Calculated properties

PBE gives Zr3NbC4 (R-3m) a volume of 12.6 Å³/atom. revPBE gives Rb2PdC2(11-20) surface (P-3m1) (t_film = 10.7 Å) an E_vac − E_CBM of 1.20 eV. PET-MAD-S 1.6+D3(BJ) (machine-learned potential) predicts that GaAl2As2P(010) surface (Cm) (t_film = 10.0 Å) has a surface energy σ of 1.00 J/m2. PBEsol gives ordered Zr0.5Ti0.5O2 (Pmma) a volume of 12.8 Å³/atom. PBE+D3(BJ) predicts that ZrSnS3Te (P3m1) has a density of states within about 0.4 eV of the Fermi energy of 0.250 states/eV per atom. r2SCAN gives a Ga-on-Si substitution (site 1 of 3) in ordered Si0.75Ge0.25O2 (P1) (substitution level 1/6) (remark: doubtful: it includes the strain energy of another functional's geometry) a ΔE_sub of 6.10 eV. SevenNet-l3i5 (machine-learned potential) gives RbTiPBr2 (P-6m2) a volume of 30.7 Å³/atom. r2SCAN predicts that a neutral Al vacancy defect (site 2 of 3) in HfAl3 (C2/m) (in the aluminum-rich limit, using a cell of 32 atoms) has an E_form of 1.91 eV. PW91 predicts that the (11-20) surface of InBNP (P3m1) (8.4 Å film) has a VBM depth below vacuum of 4.81 eV. rSCAN gives a Si-on-Ga substitution in TlGaPAs (Pmm2) (25% Si doping) a calculated occupied-unoccupied gap of 0.000 eV. HSE06+D3(BJ) gives a neutral Se-on-Te antisite (site 4 of 5) in Sb6SeTe8 (Cm) (supercell of 30 atoms) a calculated max. energy gap near E_F of 0.462 eV and a calculated occupied-unoccupied gap of 0.462 eV. r2SCAN gives ordered PtGe0.375Si0.625 (Cm) a cell length a of 11.36 Å, a length of lattice vector b of 7.301 Å and a lattice parameter c of 8.273 Å. PBEsol predicts that In2GaAlAs2P2 (P1) has a cell length a of 4.081 Å, a length of lattice vector b of 7.076 Å and a lattice parameter c of 14.12 Å. PBEsol gives Ge substituting for P (site 1 of 2) in GaAl4P2Sb3 (Cm) (1 in 6) a cell length a of 7.167 Å, a length of lattice vector b of 4.159 Å, a lattice parameter c of 17.30 Å, a doped-site bond distance d_avg, averaged over the 4 nearest neighbours of 2.484 Å and a per-atom volume change ΔV/V_0 of 0.460 %. r2SCAN gives BaSrPt2Sb6(110) surface (Amm2) (t_film = 8.0 Å) (remark: doubtful: it includes the strain energy of another functional's geometry) a surface energy σ of 0.34 J/m2. PET-OMat-S (machine-learned potential) predicts that MnVC2(11-20) surface (P-6m2) (t_film = 4.0 Å) has a surface energy σ of 3.05 J/m2. PBE+D3 predicts that dhcp Al(0001) surface (t_film = 4.6 Å) has a density of states within about 0.2 eV of the Fermi energy of 0.603 states/eV per atom. PBE gives VWC(100) surface (Pmn2_1) (t_film = 4.4 Å) a surface energy σ of 3.41 J/m2. PBE predicts that Ga3PAs2(100) surface (Imm2) (t_film = 7.9 Å) (remark: doubtful: it includes the strain energy of another functional's geometry) has a surface energy σ of 0.64 J/m2. PBEsol gives the (100) surface of SnPbSeTe (P4/nmm) (8.8 Å film) an E_vac − E_CBM of 3.92 eV. PBEsol predicts that MgCoF4 (Cmmm) has a Debye temperature from elastic constants of 482.3 K. PBE+D3(BJ) predicts that an In-on-Mo substitution in 2H-MoS2 (substitution level 1/8) has a ΔE_sub of 5.58 eV. BLYP predicts that CoAl2 (P-3m1) has a heat of formation of -0.23 eV per atom. LDA predicts that a neutral Ge vacancy defect (site 5 of 5) in ordered Ge0.625Si0.375 (P3m1) (supercell of 32 atoms) (remark: doubtful: the smearing may have much effect on the result) has a total spin moment m_s of the cell of 0.003 μB and a highest spin magnetic moment among all atomic sites of 0.001 μB. PBEsol gives a neutral Ti vacancy in HfTiN (Cmmm) (24-atom cell) a density of states within about 0.4 eV of the Fermi energy of 0.562 states/eV per atom. PBEsol predicts that a (10-10) slab of CdTe (roughly 12 angstroms thick) has an E_vac − E_CBM of 4.18 eV. WC gives PdPtAs4 (P2_1/c) (remark: doubtful: it includes the strain energy of another functional's geometry) an energy relative to the composition-weighted average of PtAs2 and PdAs2 in their Pa-3 forms of 0.825 meV per atom. PBEsol gives the (10-10) surface of C14 TaCo2 (P63/mmc) (12.2 Å film) an E_vac − E_F of 4.38 eV. PBEsol gives GaAl4P5 (Imm2) a calculated bandgap energy of 1.45 eV. PBEsol predicts that a B-on-C substitution (site 2 of 2) in Si2CGe (P3m1) (25% B doping) has a density of states within about 0.4 eV of the Fermi energy of 0.162 states/eV per atom. rVV10 predicts that a sheet of Sb6SSe4Te4 (Cm) (1 layer) has an electron effective mass m* of 0.11 mₑ. PBEsol gives a (0001) slab of Sb (roughly 7 angstroms thick) a cell length a of 4.311 Å, a ⟨d_NN⟩ of 2.911 Å and a z_max − z_min of the atomic positions of 5.219 Å.